Simulation summary

When Ca$_{4}$NiO$_{6}$ (calcium nickel oxide) (R-3c, No. 167) is calculated with GGA-PBEsol, the E$_{form}$ is -2.5 eV atom⁻¹. We ran HSE06 hybrid DFT on Y$_{2}$CoIr$_{2}$Au intermetallic (C2/m, No. 12) and found that its E$_{form}$ is -0.7 eV atom⁻¹. We ran WC on Ca2CdH6 (I4/mmm) and found that its E$_{form}$ is -0.4 eV atom⁻¹. We ran r2SCAN meta-GGA on Fe$_{4}$Co$_{3}$ intermetallic (I4/mmm, No. 139) (remark: doubtful: it includes the strain energy of another functional's geometry) and found that its E$_{form}$ is -0.2 eV atom⁻¹. When Au$_{2}$NiSn intermetallic (P4/mmm, No. 123) is calculated with GGA-PBEsol, the E$_{form}$ is 0.0 eV atom⁻¹. We ran MS1 on LiGeBiSe$_{3}$ (Cm, No. 8) (remark: doubtful: it includes the strain energy of another functional's geometry) and found that its E$_{form}$ is -0.5 eV atom⁻¹. When PtCo$_{5}$ intermetallic (P-62m, No. 189) is calculated with BEEF-vdW (remark: doubtful: it includes the strain energy of another functional's geometry), the E$_{form}$ is 0.0 eV atom⁻¹. When Co3Pt (P-6m2) is calculated with PET-OMat-S (machine-learned potential), the E$_{form}$ is 0.0 eV atom⁻¹. When In$_{2}$AlBP$_{4}$ (Amm2, No. 38) is calculated with r2SCAN meta-GGA, the E$_{form}$ is -0.2 eV atom⁻¹. When ordered Tl$_{2}$CTe$_{2.5}$Se$_{0.5}$ (C2, No. 5) is calculated with vdW-DF (remark: doubtful: it includes the strain energy of another functional's geometry), the E$_{form}$ is 0.2 eV atom⁻¹. When K5Br4I (C2/m) is calculated with PET-MAD-S 1.6 (machine-learned potential), the E$_{form}$ is -2.0 eV atom⁻¹. When Ba$_{3}$Al$_{2}$In$_{4}$ intermetallic (C2/m, No. 12) is calculated with HSE06 hybrid DFT, the E$_{form}$ is -0.4 eV atom⁻¹. We ran r2SCAN meta-GGA on CaTl$_{2}$Bi$_{2}$ intermetallic (P6$_{3}$/mmc, No. 194) and found that its E$_{form}$ is -0.3 eV atom⁻¹. Experimentally, MgGeO3 (phase not stated) has a formation enthalpy of -1208.3 kJ/mol (298 K). We ran DFT-LDA on perovskite MgGeO$_{3}$ (remark: doubtful: it includes the strain energy of another functional's geometry) and found that its E$_{form}$ is -2.4 eV atom⁻¹. When CaPt3B (P4mm) is calculated with SCAN (remark: doubtful: it includes the strain energy of another functional's geometry), the E$_{form}$ is -0.8 eV atom⁻¹. When Ba$_{2}$ScTaO$_{6}$ (barium scandium tantalum oxide) (P4/mmm, No. 123) is calculated with WC (remark: doubtful: it includes the strain energy of another functional's geometry), the E$_{form}$ is -3.4 eV atom⁻¹. When Na2SnMoN4 (I-4) is calculated with HSE06 hybrid DFT, the E$_{form}$ is -0.2 eV atom⁻¹. We ran r2SCAN meta-GGA on AuAg$_{4}$ intermetallic (I4/m, No. 87) and found that its E$_{form}$ is 0.0 eV atom⁻¹. We ran GGA-PBEsol on Ti$_{2}$V$_{2}$C$_{3}$ (titanium vanadium carbide) (R3m, No. 160) and found that its E$_{form}$ is -0.7 eV atom⁻¹. When RbLiZnTe2 (I-4m2) is calculated with r2SCAN meta-GGA, the E$_{form}$ is -1.0 eV atom⁻¹. When VIr$_{3}$ intermetallic (I4/mmm, No. 139) is calculated with HSE06 hybrid DFT, the E$_{form}$ is -0.5 eV atom⁻¹. We ran GGA-PBEsol on Ag2TlNbO4 (I-42m) and found that its E$_{form}$ is -1.3 eV atom⁻¹. We ran SCAN on Ge$_{2}$Si (I4/mmm, No. 139) (I4/mmm before relaxation) and found that its E$_{form}$ is 0.5 eV atom⁻¹. When MoTaSeTe$_{3}$ (P3m1, No. 156) is calculated with optB86b-vdW (remark: doubtful: it includes the strain energy of another functional's geometry), the E$_{form}$ is -0.4 eV atom⁻¹. We ran MACE-MPA-0 (machine-learned potential) on WTi4 (C2/m) and found that its E$_{form}$ is 0.0 eV atom⁻¹. We ran rSCAN on HfSi$_{5}$CGe$_{5}$ (P3m1, No. 156) (remark: doubtful: it includes the strain energy of another functional's geometry) and found that its E$_{form}$ is 0.3 eV atom⁻¹. We ran r2SCAN+D3(BJ)-ATM on C$_{12}$H$_{8}$N$_{2}$Te$_{4}$ (P-1, No. 2) and found that its E$_{form}$ is 0.2 eV atom⁻¹. When trigonal Re2SSeTe2 (#156) is calculated with RPA@r2SCAN, the E$_{form}$ is 0.0 eV atom⁻¹. When SrRh4P3 (P4/mmm) is calculated with GGA-PBEsol, the E$_{form}$ is -0.9 eV atom⁻¹. We ran r2SCAN meta-GGA on BaPbHgO2I2 (Cm) and found that its E$_{form}$ is -1.5 eV atom⁻¹. We ran r2SCAN+rVV10 on ZrTi$_{2}$SeS$_{5}$ (Cm, No. 8) and found that its E$_{form}$ is -1.6 eV atom⁻¹. When C$_{2}$HgN$_{2}$Se$_{2}$ (P2$_{1}$/c, No. 14) is calculated with PET-MAD-S 1.6+D3(BJ) (machine-learned potential), the E$_{form}$ is 0.3 eV atom⁻¹.